DFT results

With vdW-DF, we obtain for hydrogen on the oxygen site (site 2 of 5) in X1-Lu₂SiO₅ (site fraction 1/20) a total magnetic moment per cell of 1 Bohr magnetons and a highest spin magnetic moment among all atomic sites of 0.268 Bohr magnetons. With MS-B86bl, we obtain for a neutral ruthenium vacancy in RuRh₂ [I4/mmm] (27-atom supercell, Ru-rich conditions) (remark: doubtful: it includes the strain energy of another functional's geometry) an energy of formation of 2.6 eV.